Simulation summary

HfZr4TaNbN7 (#8) | TPSS (remark: doubtful: it includes the strain energy of another functional's geometry) | mixing enthalpy with respect to C2/m HfZr4Nb2N7 and C2/m HfZr4Ta2N7: -1.252 meV per atom